DFT results

crystal & space group & case & theory & remark & surface energy [J/m²] \\
\hline
(001) RhCo surface & I4$_1$/amd & 12.9 Å thin film & DFT (PBEsol) & - & 2.80 \\
(11$\bar{2}$0) LuBiO$_3$ surface & R3c & 5.9 Å thin film & BEEF-vdW & doubtful: it includes the strain energy of another functional's geometry & 0.72 \\